Formula & System & Method & Remark & Result \\
\hline
reduced-density amorphous InGaZnO₄ (ρ = 4.75 g cm⁻³) & In atom (bonded to 4 O; to 5 O without the defect; 2.45 Å from the defect) at an O vacancy (charge 0; the missing O was bonded to 2 In and 1 Ga; nearest metals Ga at 1.6 Å, In at 1.8 Å, In at 2.4 Å, Ga at 3.4 Å and In at 3.6 Å) & r2SCAN meta-GGA & such values missed their lab check, which had only other elements; a learned potential made the glass & quadrupole coupling constant C_Q of ¹¹⁵In -205 MHz; asymmetry η_Q of the quadrupole coupling tensor 0.50 \\
amorphous indium gallium zinc oxide with an atomic ratio of In:Ga:Zn = 4:2:3 & In atom (bonded to 6 O; 3.99 Å from the defect) at an O vacancy (charge +2; the missing O was bonded to 1 In, 1 Ga and 1 Zn; nearest metals Zn at 2.2 Å, In at 2.2 Å, Ga at 2.3 Å, Zn at 3.3 Å and In at 3.4 Å) & r2SCAN meta-GGA & such values missed their lab check, which had only other elements; a learned potential made the glass & quadrupole coupling constant C_Q of ¹¹⁵In -104 MHz; asymmetry η_Q of the quadrupole coupling tensor 0.72 \\
amorphous indium gallium zinc oxide with an atomic ratio of In:Ga:Zn = 3:1:2 & In atom (bonded to 5 O; 2.61 Å from the defect) at an O vacancy holding two H (charge +2; as one H on metal and a hydroxyl; the missing O was bonded to 1 In, 1 Ga and 2 Zn; nearest metals Zn at 1.7 Å, Ga at 2.0 Å, Zn at 2.1 Å, In at 3.0 Å and Ga at 3.4 Å) & HSE06 on r2SCAN geometries & such values missed their lab check, which had only other elements; a learned potential made the glass; includes a lasting rearrangement of the glass & quadrupole coupling constant C_Q of ¹¹⁵In -258 MHz \\